We ran DFT-r2SCAN on the (110) face of B2 PdAl (space group Pm-3m) (d_slab = 12.9 Å) and found that its E_vac − EF is 4.8 eV. We ran DFT-r2SCAN on the (11-20) face of TiTaC (space group P3m1) (d_slab = 7.6 Å) and found that its E_vac − EF is 3.3 eV.